Simulation summary

Calculations on [In(NH3)2(H2O)4]³⁺(aq) (singlet state, octahedral geometry) with ωB97M-V/SMD//B3LYP-D4 with no outer waters yield a HOMO energy of -12.243 eV, a LUMO energy (may be a diffuse state) of -0.121 eV, a continuum solvation energy of -1886.9 kJ/mol and a dipole moment (about the center of mass) of 3.29 D.
Calculations on aqueous [Ru(NH2OH)3(H2O)3]³⁺ (octahedral, doublet, ligand bound by 2 O on N and 1 amine N, protonated at O on N and amine N ×2; ligand, in any protonation state: hydroxylamine) with ωB97M-V/SMD//B3LYP-D4 with no outer waters yield a HOMO energy of -9.999 eV, a LUMO energy (may be a diffuse state) of -0.999 eV, a continuum solvation energy of -1790.7 kJ/mol and a dipole moment (about the center of mass) of 8.56 D.
With ωB97M-V/SMD//B3LYP-D4 with no outer waters, we obtain for the aqueous [VO2(C2H4NO2)(H2O)] complex (distorted trigonal bipyramidal, singlet, ligand bound by 1 amine N and 1 carboxyl O; ligand, in any protonation state: glycinate) a HOMO energy of -10.543 eV, a LUMO energy (may be a diffuse state) of -0.144 eV, a continuum solvation energy of -139.6 kJ/mol and a dipole moment of 3.20 D.
Calculations on [Cu(OH)2]⁻(aq) (linear geom., spin mult. 1) with ωB97M-V/SMD//B3LYP-D4 with no outer waters yield a HOMO energy of -8.386 eV, a LUMO energy (may be a diffuse state) of 0.893 eV, a continuum solvation energy of -293.4 kJ/mol and a dipole moment (about the center of mass) of 2.63 D.
With ωB97M-V/SMD//B3LYP-D4 with no outer waters, we obtain for the [BOF2(OH)]²⁻ anion in water (singlet with a tetrahedral ligand arrangement) a HOMO energy of -8.686 eV, a LUMO energy (may be a diffuse state) of 0.978 eV, a continuum solvation energy of -1052.0 kJ/mol and a dipole moment (about the center of mass) of 7.11 D.
Calculations on aqueous [Ga(NH2OH)2(H2O)4]³⁺ (octahedral, singlet, ligand bound by 2 O on N, protonated at amine N ×2; ligand, in any protonation state: hydroxylamine) with ωB97M-V/SMD//B3LYP-D4 with no outer waters yield a HOMO energy of -11.424 eV, a LUMO energy (may be a diffuse state) of 0.182 eV, a continuum solvation energy of -1843.9 kJ/mol and a dipole moment (about the center of mass) of 9.01 D.
Calculations on the aqueous [Zn(C3H2O4)(H2O)4] complex (octahedral, singlet, ligand bound by 2 carboxyl O; ligand, in any protonation state: malonate) with ωB97M-V/SMD//B3LYP-D4 with no outer waters yield a HOMO energy of -9.762 eV, a LUMO energy (may be a diffuse state) of 0.474 eV, a continuum solvation energy of -287.4 kJ/mol and a dipole moment of 21.01 D.
Calculations on aqueous [Fe(OH)4]²⁻ (tetrahedral, quintet) with ωB97M-V/SMD//B3LYP-D4 with no outer waters yield a HOMO energy of -6.784 eV, a LUMO energy (may be a diffuse state) of 0.907 eV, a continuum solvation energy of -957.5 kJ/mol and a dipole moment (about the center of mass) of 3.61 D.
With ωB97M-V/SMD//B3LYP-D4 with no outer waters, we obtain for the aqueous [B(C2O4)(OH)(H2O)] complex (tetrahedral, singlet, ligand bound by 2 carboxyl O; ligand, in any protonation state: oxalate) a HOMO energy of -10.687 eV, a LUMO energy (may be a diffuse state) of 0.420 eV, a continuum solvation energy of -142.0 kJ/mol and a dipole moment of 12.67 D.
Calculations on aqueous [MoCl2(H2O)4]⁺ (octahedral, quartet) with ωB97M-V/SMD//B3LYP-D4 with no outer waters yield a HOMO energy of -8.861 eV, a LUMO energy (may be a diffuse state) of 0.349 eV, a continuum solvation energy of -349.4 kJ/mol and a dipole moment (about the center of mass) of 4.27 D.
With ωB97M-V/SMD//B3LYP-D4 with no outer waters, we obtain for the [Ru(C6H5O3)(H2O)4]2+ cation in aqueous media (octahedral, doublet, ligand bound by 1 carbonyl O and 1 phenolic O; ligand, in any protonation state: maltolate) a HOMO energy of -8.821 eV, a LUMO energy (may be a diffuse state) of -1.199 eV, a continuum solvation energy of -817.9 kJ/mol and a dipole moment (about the center of mass) of 10.28 D.
Calculations on aqueous C2H4NO2⁻ (singlet, protonated at amide N; ligand, in any protonation state: acetohydroxamate) with ωB97M-V/SMD//B3LYP-D4 with no outer waters yield a HOMO energy of -7.599 eV, a LUMO energy (may be a diffuse state) of 1.267 eV, a continuum solvation energy of -333.8 kJ/mol and a dipole moment (about the center of mass) of 9.91 D.
Calculations on [Co(NH3)4(H2O)2]³⁺(aq) (singlet state, octahedral geometry) with ωB97M-V/SMD//B3LYP-D4 with no outer waters yield a HOMO energy of -12.530 eV, a LUMO energy (may be a diffuse state) of -0.466 eV, a continuum solvation energy of -1903.4 kJ/mol and a dipole moment (about the center of mass) of 3.52 D.
Calculations on aqueous [TiOF3(OH)]²⁻ (distorted square pyramidal, singlet) with ωB97M-V/SMD//B3LYP-D4 with no outer waters yield a HOMO energy of -9.900 eV, a LUMO energy (may be a diffuse state) of 0.950 eV, a continuum solvation energy of -901.9 kJ/mol and a dipole moment (about the center of mass) of 3.05 D.
Calculations on the [In(C10H12N2O8)(OH)]²⁻ anion in water (distorted capped trigonal prismatic, singlet, ligand bound by 2 amine N and 4 carboxyl O; ligand, in any protonation state: ethylenediaminetetraacetate) with ωB97M-V/SMD//B3LYP-D4 with no outer waters yield a HOMO energy of -9.520 eV, a LUMO energy (may be a diffuse state) of 0.648 eV, a continuum solvation energy of -806.4 kJ/mol and a dipole moment (about the center of mass) of 20.20 D.
Calculations on [RuF4(H2O)2]⁻(aq) (geometry: octahedral, multiplicity: 2) with ωB97M-V/SMD//B3LYP-D4 with no outer waters yield a HOMO energy of -8.377 eV, a LUMO energy (may be a diffuse state) of 0.423 eV, a continuum solvation energy of -357.7 kJ/mol and a dipole moment (about the center of mass) of 0.12 D.
With ωB97M-V/SMD//B3LYP-D4 with no outer waters, we obtain for the aqueous [WOF(OH)2(H2O)2] complex (distorted octahedron, spin multiplicity 2) a HOMO energy of -7.858 eV, a LUMO energy (may be a diffuse state) of 0.625 eV, a continuum solvation energy of -201.3 kJ/mol and a dipole moment of 14.94 D.
With ωB97M-V/SMD//B3LYP-D4 with no outer waters, we obtain for the [Cu(C3H4N2)(H2O)4]2+ cation in aqueous media (square pyramidal, doublet, ligand bound by 1 ring N, protonated at ring N; ligand, in any protonation state: imidazole) a HOMO energy of -9.497 eV, a LUMO energy (may be a diffuse state) of -1.083 eV, a continuum solvation energy of -839.6 kJ/mol and a dipole moment (about the center of mass) of 8.21 D.
With ωB97M-V/SMD//B3LYP-D4 with no outer waters, we obtain for the [Ce(NH3)(OH)(H2O)6]2+ cation in aqueous media (distorted square antiprismatic, doublet) a HOMO energy of -8.584 eV, a LUMO energy (may be a diffuse state) of 0.229 eV, a continuum solvation energy of -920.8 kJ/mol and a dipole moment (about the center of mass) of 12.03 D.
Calculations on Cd(H2PO4)(H2O)5⁺ (aq) (octahedral, singlet, ligand bound by 1 phosphoryl O, protonated at phosphoryl O ×2; ligand, in any protonation state: phosphate) with ωB97M-V/SMD//B3LYP-D4 with no outer waters yield a HOMO energy of -10.800 eV, a LUMO energy (may be a diffuse state) of 0.297 eV, a continuum solvation energy of -387.0 kJ/mol and a dipole moment (about the center of mass) of 13.94 D.
Calculations on the aqueous [Ca(HPO4)(H2O)7] complex (dodecahedral, singlet, ligand bound by 1 phosphoryl O, protonated at phosphoryl O; ligand, in any protonation state: phosphate) with ωB97M-V/SMD//B3LYP-D4 with no outer waters yield a HOMO energy of -9.620 eV, a LUMO energy (may be a diffuse state) of 0.464 eV, a continuum solvation energy of -297.4 kJ/mol and a dipole moment of 25.33 D.
Calculations on the [WOF5(OH)]²⁻ anion in water (pentagonal bipyramid, 2S+1 = 1) with ωB97M-V/SMD//B3LYP-D4 with no outer waters yield a HOMO energy of -10.548 eV, a LUMO energy (may be a diffuse state) of 0.879 eV, a continuum solvation energy of -846.1 kJ/mol and a dipole moment (about the center of mass) of 2.66 D.
Calculations on the aqueous [Co(H2P2O7)(H2O)4] complex (octahedral, quartet, ligand bound by 2 phosphoryl O, protonated at phosphoryl O ×2; ligand, in any protonation state: pyrophosphate) with ωB97M-V/SMD//B3LYP-D4 with no outer waters yield a HOMO energy of -10.073 eV, a LUMO energy (may be a diffuse state) of 0.516 eV, a continuum solvation energy of -267.7 kJ/mol and a dipole moment of 21.38 D.
Calculations on [In(H2O)6]³⁺(aq) (singlet state, octahedral geometry) with ωB97M-V/SMD//B3LYP-D4 with no outer waters yield a HOMO energy of -13.050 eV, a LUMO energy (may be a diffuse state) of -0.287 eV, a continuum solvation energy of -1974.4 kJ/mol and a dipole moment (about the center of mass) of 6.04 D.
Calculations on the aqueous [HfBr(OH)3(H2O)2] complex (singlet with a distorted octahedral ligand arrangement) with ωB97M-V/SMD//B3LYP-D4 with no outer waters yield a HOMO energy of -9.731 eV, a LUMO energy (may be a diffuse state) of 0.518 eV, a continuum solvation energy of -176.8 kJ/mol and a dipole moment of 13.19 D.
With ωB97M-V/SMD//B3LYP-D4 with no outer waters, we obtain for the [Ru(C6H8N3O2)(H2O)3]2+ cation in aqueous media (octahedral, doublet, ligand bound by 1 amine N, 1 carboxyl O and 1 ring N, protonated at ring N; ligand, in any protonation state: L-histidinate) a HOMO energy of -9.366 eV, a LUMO energy (may be a diffuse state) of -1.360 eV, a continuum solvation energy of -928.3 kJ/mol and a dipole moment (about the center of mass) of 19.71 D.
With ωB97M-V/SMD//B3LYP-D4 with no outer waters, we obtain for aqueous [Sn(C6H5O7)(H2O)]⁻ (distorted seesaw, singlet, ligand bound by 1 alcohol O and 2 carboxyl O, protonated at carboxyl O; ligand, in any protonation state: citrate) a HOMO energy of -9.392 eV, a LUMO energy (may be a diffuse state) of 0.714 eV, a continuum solvation energy of -284.3 kJ/mol and a dipole moment (about the center of mass) of 14.09 D.
With ωB97M-V/SMD//B3LYP-D4 with no outer waters, we obtain for [In(C6H5N3)(H2O)5]³⁺(aq) (octahedral, singlet, ligand bound by 1 ring N, protonated at ring N; ligand, in any protonation state: benzotriazole) a HOMO energy of -9.532 eV, a LUMO energy (may be a diffuse state) of -0.109 eV, a continuum solvation energy of -1753.6 kJ/mol and a dipole moment (about the center of mass) of 16.51 D.
Calculations on [ZrF7]³⁻(aq) (capped octahedral, singlet) with ωB97M-V/SMD//B3LYP-D4 with no outer waters yield a HOMO energy of -10.691 eV, a LUMO energy (may be a diffuse state) of 1.088 eV, a continuum solvation energy of -1822.2 kJ/mol and a dipole moment (about the center of mass) of 1.06 D.
Calculations on [Ga(NH2OH)(H2O)5]³⁺(aq) (octahedral, singlet, ligand bound by 1 O on N, protonated at amine N; ligand, in any protonation state: hydroxylamine) with ωB97M-V/SMD//B3LYP-D4 with no outer waters yield a HOMO energy of -11.622 eV, a LUMO energy (may be a diffuse state) of 0.106 eV, a continuum solvation energy of -1905.3 kJ/mol and a dipole moment (about the center of mass) of 4.79 D.
Calculations on [Fe(C3H11N2)(OH)(H2O)4]³⁺(aq) (octahedral, sextet, ligand bound by 1 amine N, protonated at amine N; ligand, in any protonation state: 1,3-diaminopropane) with ωB97M-V/SMD//B3LYP-D4 with no outer waters yield a HOMO energy of -10.639 eV, a LUMO energy (may be a diffuse state) of -1.377 eV, a continuum solvation energy of -1758.3 kJ/mol and a dipole moment (about the center of mass) of 20.08 D.
With ωB97M-V/SMD//B3LYP-D4 with no outer waters, we obtain for the [Ga(C3H5O3)(H2O)4]2+ cation in aqueous media (octahedral, singlet, ligand bound by 1 alcohol OH and 1 carboxyl O, protonated at coordinated alcohol O; ligand, in any protonation state: L-lactate) a HOMO energy of -10.668 eV, a LUMO energy (may be a diffuse state) of 0.220 eV, a continuum solvation energy of -1067.1 kJ/mol and a dipole moment (about the center of mass) of 22.43 D.